Computed values

Within PBEsol+D3, a neutral vacancy on the Ga sublattice (VGa) in trigonal ordered In0.5Ga0.5N (space group P3m1) (36 atoms per supercell, pure elements as reference) (remark: doubtful: it includes the strain energy of another functional's geometry) is found to have a formation energy of 7.2 eV. A neutral vacancy on the Hf sublattice (VHf) in orthorhombic Ta2HfSi6 (space group C222) (36 atoms per supercell, pure elements as reference) was studied in PBEsol, where its formation energy equals 4.1 eV. Within PBE, a neutral vacancy on the S sublattice (VS) (next to 3 Cd and 1 In) in a sheet of AlInCdS4 (28 atoms per supercell, pure elements as reference) is found to have a formation energy of 1.1 eV. Neutral Sn on the Ge site (SnGe) in tetragonal ordered Sn0.5Ge0.5O (space group P4/nmm) (32 atoms per supercell, pure elements as reference) was studied in PET-OMat-S (machine-learned potential) (remark: doubtful: it includes the strain energy of another functional's geometry), where its formation energy equals -0.5 eV. Neutral As on the Nb site (AsNb) (site 5 of 5) in monoclinic Nb5TaAsP5 (space group Cm) (36 atoms per supercell, pure elements as reference) was studied in PBEsol (remark: doubtful), where its formation energy equals 4.4 eV. A neutral vacancy on the Se sublattice (VSe) (site 1 of 2) in monoclinic Bi3SbSe2Te4 (space group Cm) (30 atoms per supercell, pure elements as reference) was studied in r2SCAN+D4 (remark: doubtful: it includes the strain energy of another functional's geometry), where its formation energy equals 1.8 eV. A neutral vacancy on the Mo sublattice (VMo) in trigonal MoWSe2Te2 (space group P3m1) (24 atoms per supercell, pure elements as reference) was studied in LDA (remark: doubtful: it includes the strain energy of another functional's geometry), where its formation energy equals 4.0 eV. A neutral O interstitial in HfN (space group P63/mmc) (under -3% of biaxial strain in the (0001) plane, 36-atom cell, Hf-rich) was studied in PBE (remark: doubtful), where its formation energy equals 0.5 eV.